Simulation summary

Crystal  Symmetry  Method  Vacuum work function [eV]
Sn3SbTe2 (001) surface  Immm, no. 71  r²SCAN+rVV10  4.7